compound	space group	measured	method	result
fcc Pd	-	C44 71.2 GPa (single crystal), Poisson's ratio 0.38 (polycrystalline average), longitudinal speed of sound 4372 m/s, or 4.372 km/s (polycrystal, 293 K), transverse speed of sound 1900 m/s, or 1.9 km/s (fcc), Debye temperature 275 K (fcc, 298 K, calorimetric)	PBE	elastic stiffness constant C$_{44}$ 63.80 GPa; ν$_{VRH}$ 0.384; longitudinal sound velocity v$_l$ (polycrystalline) 4.413 km s⁻¹; v$_t$ (polycrystal) 1.915 km s⁻¹; Debye temperature from elastic constants 259.3 K
Li2AgIn	Fm-3m	-	PBEsol	elastic stiffness constant C$_{44}$ 43.56 GPa; ν$_{VRH}$ 0.306
InAlO$_3$ (indium aluminum oxide)	#161	-	SevenNet-0+D3(BJ) (machine-learned potential)	elastic stiffness constant C$_{44}$ 79.37 GPa; ν$_{VRH}$ 0.281; longitudinal sound velocity v$_l$ (polycrystalline) 6.843 km s⁻¹; v$_t$ (polycrystal) 3.774 km s⁻¹; Debye temperature from elastic constants 575.0 K
Ti	Fm-3m	-	r2SCAN	elastic stiffness constant C$_{44}$ 64.61 GPa
LiRhIn2	Fm-3m	-	r2SCAN	elastic stiffness constant C$_{44}$ 70.94 GPa; ν$_{VRH}$ 0.321; longitudinal sound velocity v$_l$ (polycrystalline) 4.354 km s⁻¹; v$_t$ (polycrystal) 2.236 km s⁻¹; Debye temperature from elastic constants 290.7 K
B1 ScS	-	-	LDA	elastic stiffness constant C$_{44}$ 39.31 GPa
TiWCS	P-6m2	-	PET-OMat-S (machine-learned potential)	elastic stiffness constant C$_{44}$ 70.36 GPa
Ga$_6$Sb$_5$Bi	#115	-	PBE	elastic stiffness constant C$_{44}$ 33.74 GPa